Simulation summary

FeOCl-type ZrNI
functional: HSE06 hybrid DFT
calculated lowest direct bandgap: 2.19 eV
calculated band-gap energy (incl. SOC): 2.02 eV

GaSeBr (space group Pmn21)
functional: HSE06+D3
calculated lowest direct bandgap: 3.32 eV
ρ: 4.74 g/cm3
energy above the convex hull of competing phases: -32 meV/atom
expt.: GaSeBr (phase not stated): density 3.96 g/cm³

schafarzikite-type ZnSb2O4
functional: HSE06 hybrid DFT
calculated lowest direct bandgap: 3.57 eV

K3As (space group P6_3/mmc)
functional: HSE06 hybrid DFT
calculated lowest direct bandgap: 0.74 eV